Simulation summary

K6ZnSe4 [P63mc, hexagonal]
functional: PBE
average electron effective mass: 0.28 m_0

ZrSi2O6 [C2, monoclinic]
functional: WC
average electron effective mass: 0.62 m_0

Na2LaYO4 [C2/m, monoclinic], -2% uniaxial strain along [100]
functional: PBE
average electron effective mass: 0.45 m_0

Ca2ZrPbO6 [P4/mmm, tetragonal]
functional: TPSS
average electron effective mass: 0.23 m_0